the reaction Ru(cod)(CO)3* → Ru(cod)(CO)2* + CO* on Ru(0001) (cod: 1,5-cyclooctadiene) was studied in optB88-vdW//rev-vdW-DF2 (remark: the same calculation in rev-vdW-DF2 missed its lab check; a ligand is bound by another atom than usual; the saddle is mainly another motion than the bond's breaking; the top lies below the separated reactants or products), where its barrier height from the adsorbed reactant to the transition state equals -0.02 eV.

An Al atom (bonded to C) of gaseous methylaluminium (AlMe) (isolated molecule) was studied in r²SCAN on r²SCAN+rVV10 geometries, where its Q_Bader of Al (ground state) equals 0.78 e and its Al Bader charge (core-hole state, incl. hole charge) equals 1.41 e.

wurtzite Al0.75Sc0.25N with Mg on 2.08% of the cation sites and Si on 2.08% of the cation sites (stress-free, one quasi-random Al34Sc12SiMgN48 cell) was studied in r²SCAN+rVV10, where its effective coordination number of aluminum equals 4.0, its mean Al bond length equals 1.901 Å, its effective coordination number of scandium equals 4.0, its mean Sc bond length equals 2.072 Å, its effective coordination number of magnesium equals 4.0 and its mean Mg bond length equals 2.054 Å.

Off-center F on W's site in WSi2 (I4/mmm) was studied in r²SCAN + defect scattering theory (remark: not checked against measurements; only the initial slope, as a whole at.% may add far less; spin-orbit coupling would change it), where its Δρ_0,avg/c in the dilute limit equals 63.2 μΩ cm per at.%, its Δρ_0,a/c in the dilute limit equals 82.0 μΩ cm per at.% and its residual resistivity increase per at.% of defects along [001], dilute limit equals 25.7 μΩ cm per at.%.

Within HSE06 on r²SCAN geometries, an H atom (of a hydroxyl; nearest O at 0.980 and 2.00 Å; its O has Ga at 1.92 Å (which has 5 O), In at 2.18 Å (5 O)) at interstitial H (charge +1; as a hydroxyl; nearest metals Ga at 2.5 Å, In at 2.6 Å, Zn at 2.7 Å, Ga at 2.9 Å and Ga at 3.3 Å) in amorphous In-Ga-Zn oxide (In:Ga:Zn = 1:3:2) (remark: such values missed their lab check, which had only other elements; a learned potential made the glass) is found to have a ²H quadrupolar coupling constant (C_Q) of 0.250 MHz and an asymmetry parameter of the nuclear quadrupole interaction of 0.08.

Within HSE06-D3(BJ)//r²SCAN+rVV10, the reaction Ru(EtCp)2 → C14H17Ru* + H* (by C-H scission, and then H2O leaves to the gas; Ru(EtCp)2 = bis(ethylcyclopentadienyl)ruthenium) at a full inhibitor layer of (dimethylamino)trimethylsilane (bound by SiMe3(NMe2) + H* → SiC3H9* + C2H7N; 2.8 per nm²) on Cu2O(100) with 5.6 bridging OH per 100 Å² (model for the native oxide on copper) (lateral cell area: 1.43 nm²) (remark: not checked against measurements; a surface atom is drawn up, over an unknown barrier) is found to have a ΔE, separated reactants → adsorbed products of 1.77 eV and a reaction energy from the separated reactants to the separated products of 3.18 eV.

a CuInP2S6-type monolayer of CuInP2S6 (at +1% biaxial strain, uniform polarization reversal at fixed lattice) was studied in HSE06 on r²SCAN+rVV10 geometries (remark: not checked against measurements; not at this method's own saddle), where its switching barrier equals 259.30 meV per 10-atom cell.

The band of the O-H stretch of weakly hydrogen-bonded OH bonded to Si (2 modes per cell) on amorphous SiO2 with 2.1 OSiMe3 and 2.1 OH per nm² (1.5 nm² cell) was studied in r²SCAN+rVV10 (remark: not checked against measurements; one small patch, and a learned potential made the glass), where its absolute IR intensity A per cell (E-field perpendicular to the surface) equals 16 km/mol.